Calculated properties

With WC, we obtain for the point defect V<sub>Au</sub><sup>0</sup> (site 2 of 5) in ordered Ba<sub>0.5</sub>Ca<sub>0.5</sub>Au<sub>5</sub> (Pmmm, orthorhombic) (24-atom host supercell, chemical potentials taken from the elemental phases) (remark: doubtful: it includes the strain energy of another functional's geometry) a ΔE<sub>f</sub> of 1.60 eV. Calculations on Y3Pd2Al7 (R-3m) with HSE yield a density of states N(E) averaged over approximately E<sub>F</sub> ± 0.4 eV of 0.395 states/eV per atom. With LAK, we obtain for Ca5Ge3 (I4/mcm) (remark: doubtful: the average over energy may be far from the value at the Fermi level itself, and can even change the other way) a density of states N(E) averaged over approximately E<sub>F</sub> ± 0.4 eV of 0.469 states/eV per atom. Calculations on a (11-20) slab of MoRuGe (P-6m2, hexagonal) (4.2 Å slab) with r2SCAN+D3(BJ)+SOC (remark: doubtful: it includes the strain energy of another functional's geometry) yield a surface formation energy of 2.55 J m⁻². With GGA-PBEsol, we obtain for the point defect V<sub>Sr</sub><sup>0</sup> in SrRh<sub>2</sub>P<sub>2</sub> (P3<sub>2</sub>21, trigonal) (30-atom host supercell, chemical potentials taken from the elemental phases) a ΔE<sub>f</sub> of 3.91 eV. With LDA, we obtain for a (010) slab of Tl<sub>2</sub>Cu<sub>2</sub>ZrS<sub>4</sub> (C2/m, monoclinic) (7.4 Å slab) an electron affinity of 3.89 eV. Calculations on CuAl2-type CuIn<sub>2</sub> with PET-MAD-S 1.6 (machine-learned potential) yield a G<sub>VRH</sub> of 18.17 GPa, a polycrystalline Young's modulus (Hill) of 50.03 GPa, a stiffness matrix element C11 of 101.6 GPa, a stiffness matrix element C12 of 46.01 GPa, a stiffness matrix element C13 of 54.70 GPa and a stiffness matrix element C33 of 94.20 GPa. With PBEsol+DMFT, we obtain for Sr<sub>2</sub>NiO<sub>4</sub> (I4/mmm, tetragonal) a largest paramagnetic-state d-shell local moment at long times of 0.071 Bohr magnetons, a largest instantaneous d-electron local moment of 1.194 Bohr magnetons and a quasiparticle mass enhancement of 1.055. With GGA-PBEsol, we obtain for a (100) slab of TaNb<sub>2</sub>Mo<sub>3</sub> (Pmma, orthorhombic) (9.1 Å slab) a surface formation energy of 2.74 J m⁻². Calculations on the point defect Ru<sub>Li</sub> in layered LiNbO<sub>2</sub> (1 out of 8) with GGA-PBEsol (remark: doubtful: the cell isn't fully relaxed) yield a net spin magnetic moment per cell of 1 Bohr magnetons and a maximum atom-resolved spin moment of 0.614 Bohr magnetons. Calculations on Ba<sub>2</sub>NbSnO<sub>6</sub> (Fm-3m, cubic) with SevenNet-0 (machine-learned potential) yield a formation energy of -2.50 eV atom⁻¹. With HSE, we obtain for a (110) slab of ordered GaAs<sub>0.5</sub>Sb<sub>0.5</sub> (I-42d, tetragonal) (4.2 Å slab) a surface formation energy of 0.46 J m⁻². Calculations on a (010) slab of MgTe (Pmmn, orthorhombic) (7.0 Å slab) with GGA-PBEsol yield an electron affinity of 3.45 eV. With vdW-DF2, we obtain for B substituting for As (6-fold site) in As2Se3 (C2/m) (1 in 12) (remark: doubtful: it includes the strain energy of another functional's geometry) a ΔE<sub>sub</sub> of 0.29 eV. Calculations on AlBiV<sub>2</sub>O<sub>8</sub> (P-1, triclinic) with r²SCAN yield a formation energy of -2.44 eV atom⁻¹. Calculations on the point defect As<sub>S</sub> (site 2 of 3) in NbW<sub>2</sub>S<sub>3</sub>Te<sub>3</sub> (Cm, monoclinic) (1 out of 9) with BEEF-vdW (remark: doubtful: it includes the strain energy of another functional's geometry) yield a ΔE<sub>sub</sub> of 1.62 eV. Calculations on the point defect In<sub>Sn</sub> in SrSnTeO<sub>6</sub> (P312, trigonal) (1 out of 6) with HLE17 yield a theoretical largest eigenvalue gap in the neighborhood of the Fermi level of 3.045 eV and a theoretical E<sub>gap</sub> (HOMO-LUMO) of 0.000 eV. Calculations on Cs<sub>2</sub>SeTe<sub>2</sub> (Cmc2<sub>1</sub>, orthorhombic) with HSE yield a formation energy of -0.84 eV atom⁻¹. With HSE, we obtain for a (110) slab of SrScCuTe<sub>3</sub> (Cmcm, orthorhombic) (12.1 Å slab) a mean NN distance of 2.742 Å, a slab thickness d between the centres of the outermost atoms of 11.23 Å and a shortest interatomic contact of 2.539 Å. Calculations on a (11-20) slab of BaPdAs (P-6m2, hexagonal) (4.3 Å slab) with PBEsol+SOC yield a surface formation energy of 0.86 J m⁻². Calculations on the point defect V<sub>Li</sub><sup>0</sup> (9-fold site) in Li<sub>14</sub>P<sub>2</sub>N<sub>6</sub>O<sub>3</sub> (P-3, trigonal) (25-atom supercell) with r2SCAN+rVV10 yield a net spin magnetic moment per cell of 1 Bohr magnetons and a maximum atom-resolved spin moment of 0.155 Bohr magnetons. Calculations on the (110) surface of SrPtAs (I41md) (13.6 Å film) with GGA-PBEsol yield a vacuum work function of 3.61 eV. With HSE03, we obtain for Mg<sub>2</sub>Rh<sub>2</sub>Al (P4/mbm, tetragonal) a density of states N(E) averaged over approximately E<sub>F</sub> ± 0.4 eV of 0.217 states/eV per atom. With LDA, we obtain for a (110) slab of SrAu<sub>3</sub>Sn<sub>2</sub> (C2/m, monoclinic) (9.2 Å slab) a density of states N(E) averaged over approximately E<sub>F</sub> ± 0.2 eV of 0.333 states/eV per atom.